DFT results

SrSnO$_3$ [Imma] | DFT-r2SCAN | electronic permittivity: 3.97 | lowest optical vibration at Γ: 73 cm⁻¹ | highest vibration at Γ, with the longitudinal shift: 764 cm⁻¹ | lowest polar vibration: 116 cm⁻¹ | static birefringence: 1.06
Lu$_5$YCu$_4$ [P4mm] | DFT-r2SCAN (remark: the magnetic order is undecided) | largest atomic moment: 0.20 μB | magnetisation: 0.00 T | size of the spin polarisation at Fermi level: 0.0 % | lead of parallel spins over the best other order: -1 meV per magnetic atom